Computed values

Crystal  Space group  Case  Method  Substitution energy E_sub [eV]
Na2LiTlCl6  R3  Pb substituting for Na (site 1 of 2), 1 in 6  r2SCAN  1.64